Simulation summary

crystal; symmetry; case; theory; ΔEf [eV]
Zn5S3Se2; Cm; neutral Zn vacancy (site 4 of 5), 30-atom cell, from the pure elements; GGA-PBEsol; 3.8